- KNbS3 (R3m): MACE-MPA-0+D3(BJ) (machine-learned potential) lowest q = 0 optical phonon frequency ν_opt (minus sign if imaginary) 77.74 1/cm